First-principles data

compound & space group & case & method & remark & (PF/τ)_max (300 K) [×10¹⁰ W/(m K² s)] & (PF/τ)_max (600 K) [×10¹⁰ W/(m K² s)] & (PF/τ)_max (900 K) [×10¹⁰ W/(m K² s)] \\
\hline
SrMg$_2$FeH$_8$ & P-3m1, No. 164 & p-type transport & HSE06+SOC & The holes are so heavy that they may hop rather than move in bands, which the calculation assumes & 13 & 13 & 13 \\